tetragonal AsGaO₄ (I4̄, no. 82) (constrained to the AlAsO₄ lattice) was studied in DD-r2SCANH, where its computed minimum direct band gap equals 8.290 eV.
monoclinic CdGeO₄SnZn (Pm, no. 6) (+3% shear, axes [010] and [001]) was studied in HSE06 hybrid DFT, where its computed band gap equals 1.68 eV.
Within MACE-MPA-0+D3(BJ) (machine-learned potential), Cd2SnGeP4 (I-4) (+2.4% biaxial strain in the (100) plane) is found to have a lowest optical-branch frequency at the BZ center (negative for an imaginary mode) of 50.93 cm^-1.
tetragonal BeO₂Rb₂ (I4/mmm, no. 139) was studied in SCAN+rVV10, where its computed minimum direct band gap equals 3.150 eV.